Computed values

compound & symmetry & system & functional & theoretical smallest direct gap [eV] & energy relative to the unstrained cell [meV/atom] & uniaxial stress, positive in tension [GPa] \\
\hline
Sn$_{4}$GeS$_{4}$Se$_{6}$ & No. 156 & +3.6% uniaxial strain along [0001], other dimensions held & HSE06+D3 & 1.061 & 1.272 & 0.510 \\